Computed values

With PET-MAD-S 1.6 (machine-learned potential), we obtain for Hg2Zn3Te5 (R3m) a shear modulus (Hill average) of 18.89 GPa, a Young's modulus (Hill average) of 49.46 GPa, an elastic constant C11 of 70.17 GPa, an elastic constant C12 of 29.20 GPa, an elastic constant C13 of 26.83 GPa and an elastic constant C33 of 84.14 GPa.
Calculations on TiVSn2S8 (P-3m1) (-3.6% biaxial (0001) strain at constant perpendicular cell length) with PBEsol+SOC yield a net magnetic moment of 0.1 μB/atom.